Computed values

AuNiHf (space group I4mm) | DFT (r2SCAN) | energy below which phonons contribute half of the electrical resistivity at 77 K 14 meV
AgRuSc₂ (space group P4/mmm) | DFT (r2SCAN) | relative increase in electrical resistivity with temperature at room temperature 0.36 % per K | volume resistivity at 77 K 2.1 μΩ cm | resistivity of a 8 nm nanowire along the most favorable of the three axes at room temperature 12 μΩ cm | current-weighted MFP at room temperature 11 nm | Drude relaxation time at room temperature 16 fs | electronic heat conductivity λ_e at room temperature by the Wiedemann–Franz–Lorenz law 63 W/(m·K)
indium metaphosphate (InP₃O₉) (space group Cc), p-type conduction | r2SCAN+SOC (remark: The holes are so heavy that they may hop rather than move in bands, which the calculation assumes) | Seebeck coefficient at room temperature and a carrier concentration of 1e+18 cm⁻³ 729 uV/K | Seebeck coefficient at room temperature and a carrier concentration of 1e+19 cm⁻³ 530 uV/K | Seebeck coefficient at room temperature and a carrier concentration of 1e+20 cm⁻³ 333 uV/K | Seebeck coefficient at room temperature and a carrier concentration of 1e+21 cm⁻³ 144 uV/K
infinite-layer FeSrO₂ | r2SCAN+U | mass-specific isochoric heat capacity at 298 K 0.486 J g⁻¹ K⁻¹
BaSiB₂Se₆ (space group P1) | DFT (r2SCAN) | high-frequency dielectric constant 6.35 | ionic dielectric constant 4.68 | refractive index 2.52 | linear birefringence 0.096 | below-bandgap Fresnel reflectance 0.186 | electronic polarizability α_e 34.9 Å³ per formula unit
strontium pyrovanadate (Sr₂V₂O₇) (space group P1̄), at a temperature of 600 K | DFT (r2SCAN) | phonon frequency below which 50% of the heat is carried for a grain size of 100 nm 56 cm^-1 | phonon frequency below which 90% of the heat is carried for a grain size of 100 nm 554 cm^-1
SnSb₂Te₄ (space group R3̄m) | r2SCAN+rVV10 and r2SCAN | directionally averaged high-frequency permittivity 41.07
MgBaH₄ (space group Cmcm), mobile electrons | HSE06+SOC | Seebeck coefficient at 900 K and a carrier concentration of 1e+18 cm⁻³ -696 uV/K | Seebeck coefficient at 900 K and a carrier concentration of 1e+19 cm⁻³ -499 uV/K | Seebeck coefficient at 900 K and a carrier concentration of 1e+20 cm⁻³ -306 uV/K | Seebeck coefficient at 900 K and a carrier concentration of 1e+21 cm⁻³ -142 uV/K
SnBaTe₂ (space group P2₁/c), at a temperature of 300 K | r2SCAN+rVV10 | median group velocity of heat-carrying phonons along the direction of lowest thermal conductivity 0.74 km s⁻¹ | median lifetime of heat-carrying phonons along the direction of lowest thermal conductivity 6.1 ps
HoHSe (space group P-6m2) | DFT (r2SCAN) | electron–LO-phonon coupling constant α_e 0.514 | E_b (electron polaron) 24 meV | m*_pol (electron) 0.28 m₀ | Fröhlich α (holes) 0.508 | polaron binding energy for holes 24 meV | effective mass of the hole polaron 0.25 m₀
beta-LiAsSe₂, mobile electrons | HSE06+SOC | Seebeck coefficient at 900 K and a carrier concentration of 1e+18 cm⁻³ -624 uV/K | Seebeck coefficient at 900 K and a carrier concentration of 1e+19 cm⁻³ -432 uV/K | Seebeck coefficient at 900 K and a carrier concentration of 1e+20 cm⁻³ -237 uV/K | Seebeck coefficient at 900 K and a carrier concentration of 1e+21 cm⁻³ -86 uV/K
GaFeSr₂O₅ (space group Cmc2₁) | r2SCAN+U and HSE06 | highest electromechanical coupling k² in the thickness-shear mode 1.6 % | largest effective transverse piezoelectric coefficient of a clamped film 0.53 C/m² | maximum thin-film energy harvesting figure of merit 2.4 GPa
RhScMgO₄ (space group Imma) | DFT (r2SCAN) | average volume per atom 11.4 Å3/atom
ZrSeS₂ (space group P2₁/m), at a temperature of 600 K | r2SCAN+rVV10 | third-order force as a percentage of the second-order force for classical thermal displacements 23 | percentage contribution of four-phonon processes to the scattering of heat-carrying phonons 14 | tunnelling contribution as a percentage of thermal conductivity 3
YCuF6 (space group R-3), at 300 K | DFT (r2SCAN) | 50% thermal conductivity accumulation frequency 38 cm^-1 | 90% thermal conductivity accumulation frequency 186 cm^-1
V₂Ba₃S₇ (space group P6₃) | r2SCAN+rVV10 | average on-site IFC (Ba) 72 N/m | average on-site IFC (V) 273 N/m | average on-site IFC (S) 112 N/m
BGGS (BaGa₂GeS₆) (space group P1) | DFT (r2SCAN) (remark: signs depend on the cell's orientation) | piezoelectric coefficient d11 1.4 pC/N | piezoelectric coefficient d12 -1.5 pC/N | piezoelectric coefficient d13 -2.4 pC/N | piezoelectric coefficient d14 4.5 pC/N | piezoelectric coefficient d15 27.4 pC/N | piezoelectric coefficient d16 -9.0 pC/N
ordered In₀.₅Al₀.₅N (space group Pmc2₁) | DFT (r2SCAN) | a-axis CTE at room temperature 4.0 ppm/°C | α_b (300 K) 4.2 ppm/°C | axial thermal expansivity α_c at room temperature 2.8 ppm/°C
CdCu₂SiTe₂Se₂ (space group Fmm2) | r2SCAN+rVV10 | energy above the convex hull 32 meV per atom | atomisation energy per atom 3.41 eV per atom | mass per unit volume 5.71 g/cm^3 | ΔH_f (incl. SOC) -0.306 eV per atom
B-niobium(V) oxide (space group C2/c) | DFT (r2SCAN) | average linear coefficient of thermal expansion (CTE) at 1000 K 5.1 ppm/°C | average linear coefficient of thermal expansion (CTE) at 1300 K 5.2 ppm/°C
ordered Mg₀.₅Cd₀.₅Se (space group P4̄m2) | r2SCAN+rVV10 | square root of the per-axis mean-square displacement (MSD) of Mg at 0 K 0.061 Å | square root of the per-axis mean-square displacement (MSD) of Cd at 0 K 0.047 Å | square root of the per-axis mean-square displacement (MSD) of Se at 0 K 0.046 Å
La₄Sr₃O₉ (space group Cc), mobile electrons | HSE06+SOC | Seebeck coefficient at 600 K and a carrier concentration of 1e+18 cm⁻³ -669 uV/K | Seebeck coefficient at 600 K and a carrier concentration of 1e+19 cm⁻³ -471 uV/K | Seebeck coefficient at 600 K and a carrier concentration of 1e+20 cm⁻³ -276 uV/K | Seebeck coefficient at 600 K and a carrier concentration of 1e+21 cm⁻³ -106 uV/K
delafossite CuLaO₂, mobile electrons | HSE06+SOC | Seebeck coefficient at room temperature and a carrier concentration of 1e+18 cm⁻³ -559 uV/K | Seebeck coefficient at room temperature and a carrier concentration of 1e+19 cm⁻³ -362 uV/K | Seebeck coefficient at room temperature and a carrier concentration of 1e+20 cm⁻³ -176 uV/K | Seebeck coefficient at room temperature and a carrier concentration of 1e+21 cm⁻³ -51 uV/K
LiNaTe (space group Pnma) | r2SCAN+rVV10 | energy above the convex hull 0.0 meV per atom | atomisation energy per atom 2.92 eV per atom | mass per unit volume 3.62 g/cm^3 | ΔH_f (incl. SOC) -1.159 eV per atom
alpha-osmium tetraphosphide, at a temperature of 300 K | DFT (r2SCAN) | lattice thermal conductivity (k_L) 21 W/(m·K) | κ_L (isotopically pure) 21 W/(m·K) | lattice thermal conductivity at a grain size of 100 nm 8.8 W/(m·K) | phonon thermal diffusivity D_ph 9.7 mm²/s | isochoric heat capacity Cv 2.15 MJ/(m³ K) | heat-capacity-weighted relative anharmonic linewidth (% of phonon frequency) 0.52
beta-strontium uranate, at a temperature of 300 K | DFT (r2SCAN) | third-order force as a percentage of the second-order force for classical thermal displacements 15 | percentage contribution of four-phonon processes to the scattering of heat-carrying phonons 16 | tunnelling contribution as a percentage of thermal conductivity 22
chalcopyrite magnesium germanium arsenide | DFT (r2SCAN) | static dielectric constant 12.1
SnAg₄P₁₀ (space group R3m) | DFT (r2SCAN) | distance between nearest phosphorus atoms 2.17 Å | nearest-neighbour bond length d(Ag–P) 2.45 Å | nearest-neighbour bond length d(Sn–P) 2.73 Å
BaSr2Si3O9 (space group P-1) | DFT (r2SCAN) | phonon free energy F_ph(50 K) 80 meV per atom | phonon free energy F_ph(100 K) 78 meV per atom | phonon free energy F_ph(200 K) 68 meV per atom | phonon free energy F_ph(298 K) 51 meV per atom | phonon free energy F_ph(600 K) -34 meV per atom | phonon free energy F_ph(1000 K) -199 meV per atom
C9H7NaO7 (space group P-1), electrons | HSE06+SOC (remark: The electrons are so heavy that they may hop rather than move in bands, which the calculation assumes) | Seebeck coefficient at 900 K and a carrier concentration of 1e+18 cm⁻³ -766 uV/K | Seebeck coefficient at 900 K and a carrier concentration of 1e+19 cm⁻³ -568 uV/K | Seebeck coefficient at 900 K and a carrier concentration of 1e+20 cm⁻³ -369 uV/K | Seebeck coefficient at 900 K and a carrier concentration of 1e+21 cm⁻³ -163 uV/K
Rh₅Ta₄Sb₅ (space group I4̄) | DFT (r2SCAN) (remark: without LO-TO splitting) | maximum zone-center phonon frequency (no LO-TO splitting) 240 cm^-1
orthorhombic AgTaO3 (space group Cmcm), electrons | r2SCAN+SOC | Seebeck coefficient at room temperature and a carrier concentration of 1e+18 cm⁻³ -516 uV/K | Seebeck coefficient at room temperature and a carrier concentration of 1e+19 cm⁻³ -324 uV/K | Seebeck coefficient at room temperature and a carrier concentration of 1e+20 cm⁻³ -175 uV/K | Seebeck coefficient at room temperature and a carrier concentration of 1e+21 cm⁻³ -68 uV/K